Computed values

- trigonal YNi2O6 in P-31m, trigonal: PBEsol formation enthalpy -1.48 eV per atom